## TiO2 in its rutile form, (101) film strained 50% of the way to the lattice of SnO2, space group P1, the ideal rutile cell's axes, single domain at 0 K and fixed strain
DFT-LDA results
remark: the same calculation in r2SCAN+rVV10 missed its lab check; its symmetry isn't settled; undoped rutile TiO2 comes out much too soft
min. principal dielectric constant (static): 154
median eigenvalue of the static permittivity tensor εs: 218
largest principal static dielectric constant: 900

## D019 Ni3Zr [P63/mmc], relaxed using the r2SCAN functional
r2SCAN + spin-orbit coupling + Boltzmann transport with a constant mean free path results
remark: not checked against measurements
three-axis average of the transverse orbital MR at a field-mean free path product of 100 T nm: 1.9 %
three-axis average of the transverse orbital MR at a field-mean free path product of 1000 T nm: 60 %
three-axis-averaged longitudinal orbital magnetoresistance at Bλ = 100 T·nm: 0.54 %
three-axis-averaged longitudinal orbital magnetoresistance at Bλ = 1000 T·nm: 11 %